First-principles data

Compound	Space group	Theory	Bulk modulus [GPa]
rhombohedral Sn2AuPd3Sb6	R-3	MACE-MPA-0 (machine-learned potential)	73